HSE06 run on nitrogen incorporated in place of oxygen in an amorphous oxide of In, Ga and Zn in the atomic ratio 2:1:1, at an O site originally bonded to In at 2.02 Å, In at 2.06 Å, In at 2.12 Å (remark: a learned potential made the glass; not checked against measurements, and a related check on crystals missed; a single hole may be bound too weakly; one site in one model) finished: (0/+) CTL below the CBM = 0.30 eV, (-/0) CTL below the CBM = 0.64 eV, (0/+) CTL above the VBM = 1.82 eV, (-/0) CTL above the VBM = 1.48 eV
PBEsol + harmonic transition-state theory on rescaled r²SCAN geometries and vibrations run on TiSi (titanium monosilicide) (Pnma), fluorine interstitial migration, in the slowest direction, along [001] (remark: not checked against measurements; most of the impurity would be trapped at vacancies, so a measured diffusivity would be lower) finished: log10 of the diffusion coefficient in m²/s at 100 °C = -27.0, log10 of the diffusion coefficient in m²/s at 400 °C = -17.6, log10 of the diffusion coefficient in m²/s at 800 °C = -13.3, Arrhenius activation energy E_a of diffusion at 400 °C = 1.55 eV, log10 of the diffusion pre-exponential factor D_0 (m²/s) at 400 °C = -6.1
HSE06 run on one added water molecule (whole or as two hydroxyls) in amorphous In-Zn oxide (In:Zn = 1:2), at a site beside a void where it rests at charge 0 as two hydroxyls, with O bonded to Zn at 1.95 Å, In at 2.19 Å, Zn at 2.29 Å, and O bonded to Zn at 1.96 Å, Zn at 1.98 Å, Zn at 2.46 Å (remark: a learned potential made the glass; not checked against measurements, and a related check on crystals missed; one site in one model) finished: dissociation energy ΔE_diss (intact molecule → two hydroxyls) = -1.12 eV
LAK on r²SCAN geometries run on amorphous In-Zn oxide (In:Zn = 1:1), O atom (bonded to 3 In and 1 Zn; 2.92 Å from the defect) at an O vacancy holding one H (charge -1; as H on metal; the missing O was bonded to 3 In and 1 Zn; nearest metals In at 1.7 Å, In at 2.3 Å, In at 2.5 Å, In at 2.5 Å and Zn at 3.5 Å) (remark: such values missed their lab check; a learned potential made the glass; it may ionize in a larger cell; metals trap two of the electrons, and in HSE06 such forms are almost never as stable as charge +1; the sign means little, as η is near 1) finished: NQCC C_Q for ¹⁷O = -2.57 MHz
HSE06 on r²SCAN geometries run on amorphous multicomponent oxide with In, Ga and Zn cations in a mole ratio of 1:3:2, O atom (bonded to 3 Ga; 2.75 Å from the defect) at an O vacancy holding two H (charge +2; as one H on metal and a hydroxyl; the missing O was bonded to 2 Ga and 1 Zn; nearest metals Ga at 1.7 Å, Zn at 1.9 Å, Ga at 2.5 Å, Ga at 3.1 Å and In at 3.5 Å) (remark: such values missed their lab check; a learned potential made the glass) finished: NQCC C_Q for ¹⁷O = 5.78 MHz
r²SCAN-D4//ωB97X-D3(BJ) run on gas-phase dissociative electron attachment e⁻ + MoMe(CO) → Mo(CO)⁻ + CH3 (remark: not checked against measurements; a ground state's spin is unsure) finished: thermodynamic energy threshold E_thr at 0 K = 1.65 eV
r²SCAN+rVV10 run on one Hf atom on free-standing monolayer 1T-SnS2 with one S vacancy in the upper face, at the transition state for passing through (remark: the highest hop lies on one face, not in the crossing) finished: Hirshfeld spin population of Hf, N↑ − N↓ = 0.00 Bohr magnetons, net spin moment = 0 Bohr magnetons
ωB97M-V//ωB97X-D3(BJ) run on gaseous Ge(vinyl)2, name: divinylgermanium finished: Ge 4p character of the excess-electron orbital in the relaxed anion = 69 %, C 2p character of the excess-electron orbital in the relaxed anion = 30 %, root-mean-square radius of the excess electron's orbital at the optimized anion geometry = 2.3 Å
HSE06 run on interstitial H near the interface of amorphous ZrO2 on amorphous Al2O3, 2.2 Å into the amorphous Al2O3 from interface 1, bonded to 1 O at charge +1, bonded to 1 Al at charge -1, Fermi level at the VBM of amorphous ZrO2, against H2 molecules (remark: one site in one model; the H stays a proton, with its electrons on the stack's own atoms; not checked against measurements) finished: formation energy of the 0 charge state = 1.03 eV
harmonic transition-state theory on rev-vdW-DF2 run on the reaction AlH2I* → AlHI* + H* on Al/Sc-terminated Al3Sc(111) (remark: this method missed its lab check on barriers) finished: decadic logarithm of the forward rate coefficient in s⁻¹ at 200 °C = 11.9, decadic logarithm of the forward rate coefficient in s⁻¹ at 300 °C = 11.9, decadic logarithm of the forward rate coefficient in s⁻¹ at 400 °C = 11.9, log10 of the reverse rate constant in s⁻¹ at 300 °C, per site at unit coverages = 8.9, log10 of the probability of reaction per surface impingement from the gas at 300 °C = 0.0
HISS run on nitrogen incorporated in place of oxygen in an amorphous oxide of In, Ga and Zn in the atomic ratio 1:1:2, at an O site originally bonded to Ga at 1.88 Å, Zn at 2.02 Å, Zn at 2.07 Å, Zn at 2.08 Å, Fermi level at the conduction band minimum, against ½N2 and ½O2 (remark: a learned potential made the glass; not checked against measurements, and a related check on crystals missed; a single hole may be bound too weakly; one site in one model; may include the glass's own relaxation) finished: energy required to form the defect in charge state 0 = 4.79 eV
r²SCAN+rVV10 run on clean Si(001)-2×1, strained by +1.5% in its plane, neutral C atom on Si's site, 2.44 nm² cell finished: Hirshfeld charge of the C atom (in the sixth atomic layer) = -0.26 e, Hirshfeld charge of the C atom (in the ninth atomic layer) = -0.25 e
ωB97X-D3(BJ) run on gaseous c-C4H3F5, name: 1,1,2,2,3-pentafluorocyclobutane finished: algebraically smallest Hirshfeld charge of an individual fluorine atom = -0.09 e, most positive Hirshfeld charge on a single F atom = -0.07 e, min. Hirshfeld charge, single C atom (no C–H bond) = 0.11 e, max q_Hirshfeld(C not bonded to H) = 0.12 e, sum of Hirshfeld atomic charges in the CH2 group = 0.05 e, sum of Hirshfeld atomic charges in the CH group = 0.10 e
r²SCAN+rVV10 run on clean Cu(111), tricarbonyl(trimethylenemethane)ruthenium adsorbed on a full inhibitor layer of acetylacetone (enol) (bound by Hacac → C5H7O2* + ½ H2; 2.7 per nm²), 1.48 nm² cell (remark: it binds more strongly between the inhibitors) finished: shortest distance from the molecule's O to an inhibitor's H = 2.49 Å, precursor Ru height relative to the top of the undisturbed layer (highest heavy atom) = 3.5 Å, adsorbate net charge from Bader analysis = -0.02 e
harmonic transition-state theory on rev-vdW-DF2 run on dissociation of adsorbed SiH3OC(CH3)(CHC(CH3)(O)) into adsorbed acetylacetonate (acac) and adsorbed SiH3 on the Co/Si-terminated (100) surface of CoSi, acac: acetylacetonate (remark: this method missed its lab check on barriers; a lower, chelated state may have been missed; it probably has a faster way to split) finished: decadic logarithm of the forward rate coefficient in s⁻¹ at 200 °C = 1.2, decadic logarithm of the forward rate coefficient in s⁻¹ at 300 °C = 3.2, decadic logarithm of the forward rate coefficient in s⁻¹ at 400 °C = 4.6
r²SCAN run on HfZrO4 (HZO) (P2_1), arsenic in an interstitial position, an ordered alloy (remark: the guest may have taken a host atom's site) finished: shortest As–Zr bond length, q = -3 = 2.46 Å
detailed balance with unit sticking on rev-vdW-DF2 run on atomic F adsorbed on N-terminated ε-TaN(10-11) (remark: this method missed its lab check on binding energies) finished: log10 of the rate constant for desorption in s⁻¹ at 200 °C = -51.7, log10 of the rate constant for desorption in s⁻¹ at 300 °C = -40.2, log10 of the rate constant for desorption in s⁻¹ at 400 °C = -32.1
r²SCAN run on single F-for-O substitution in a low-density model of amorphous InGaZnO4 at 4.75 g/cm³, at an O site originally bonded to Ga at 1.86 Å, Zn at 1.96 Å, Zn at 2.00 Å, Zn at 2.07 Å, Fermi level at the conduction band minimum, against ½F2 and ½O2 (remark: a learned potential made the glass; not checked against measurements; one site in one model) finished: energy required to form the defect in charge state +1 = -0.43 eV
transition-state theory on HSE06-D3(BJ)//r²SCAN+rVV10 run on Si0.5Ge0.5(100)-(2×1), with one H on each dimer atom, reaction Si-H* + Ru(tmm)(CO)3 → Si-Ru(CO)3(tmm·H)* (Ru(tmm)(CO)3 = tricarbonyl(trimethylenemethane)ruthenium), 1.22 nm² cell, gas at 10 Pa (remark: r2SCAN+rVV10 missed its lab check on sticking probabilities; from a constrained structure, not a true saddle; one random arrangement of the alloy; with estimated vibrations) finished: common logarithm of the net per-site reaction rate in s⁻¹ at 150 °C, competition from other reactions ignored = -16.4, common logarithm of the net per-site reaction rate in s⁻¹ at 250 °C, competition from other reactions ignored = -13.4, common logarithm of the net per-site reaction rate in s⁻¹ at 350 °C, competition from other reactions ignored = -11.3, common logarithm of the net per-site reaction rate in s⁻¹ at 450 °C, competition from other reactions ignored = -9.8
r²SCAN+rVV10 run on bilayer of WSSe (S-W-Se from the bottom) on MoSe2 with its upper layer shifted 5/6 of the cell's long diagonal from AbA AcA stacking, sites lettered from the bottom, anions in capitals, strained to a common lattice, AbA BaB is at 1/3 (remark: not checked against measurements) finished: total energy relative to the AbA BaB configuration = 48.44 meV per unit cell, vertical distance between the nearest atomic planes of adjacent layers = 3.534 Å, out-of-plane potential difference (top minus bottom, in vacuum) = 672.4 mV
PBEsol + non-self-consistent spin-orbit coupling on rescaled r²SCAN geometries run on RuSi (ruthenium monosilicide) (Pm-3m), unsupported nanowire of diameter 0.93 nm with its axis along [100], made, 16 atoms per repeat, as Ru8Si8 (remark: functionals differ widely on its moments; its moments gain little, and may vanish with more k-points) finished: density of states at the Fermi level = 0.804 states/(eV atom)
collision-limit rate theory on r²SCAN-D4//ωB97X-D3(BJ) run on homogeneous gas reaction in which ScCl3 and AlH3 swap ligands to yield ScHCl2 and AlH2Cl (remark: not checked against measurements; no saddle was found, and the real rate may be far lower; the pair may be trapped as a complex) finished: log10 of an upper limit on the rate constant (cm³ molecule⁻¹ s⁻¹) at 100 °C in the high-pressure limit = -16.8, log10 of an upper limit on the rate constant (cm³ molecule⁻¹ s⁻¹) at 200 °C in the high-pressure limit = -14.8, log10 of an upper limit on the rate constant (cm³ molecule⁻¹ s⁻¹) at 300 °C in the high-pressure limit = -13.6, log10 of an upper limit on the rate constant (cm³ molecule⁻¹ s⁻¹) at 400 °C in the high-pressure limit = -12.6
r²SCAN run on InP (indium(III) phosphide) (F-43m), (110) cleavage through a layer of interstitial H, 8.11 H per nm² or 2 per primitive cell of the plane, neutral cell, cut between atomic planes 2.09 Å apart, with In and P outermost on both sides (remark: the guests' form in the crystal is probably only metastable) finished: decohesion energy for complete rigid separation = 2.166 J/m²
HSE06 run on wurtzite GaN (P63mc), vacancy of Ga next to a vacancy of N, net spin 1 μB at charge +3 and 2 μB at charge +2 (remark: the spin is unsure; may be a broken-symmetry spin state; such values missed their lab check) finished: lattice relaxation energy in charge state +3, starting from the relaxed structure of charge state +2 = 0.60 eV, mean number of phonons emitted (Huang–Rhys factor) on relaxing in charge state +3 from the charge +2 geometry = 16, energy of the effective phonon mode at charge +3, 1D configuration coordinate for the +3/+2 transition = 32 meV, lattice relaxation energy in charge state +2, starting from the relaxed structure of charge state +3 = 0.46 eV, mean number of phonons emitted (Huang–Rhys factor) on relaxing in charge state +2 from the charge +3 geometry = 12, energy of the effective phonon mode at charge +2, 1D configuration coordinate for the +3/+2 transition = 30 meV